PBEsol gives ZrMnRh2 in P4/mmm a magnetic moment per atom of 0.0 μB per atom.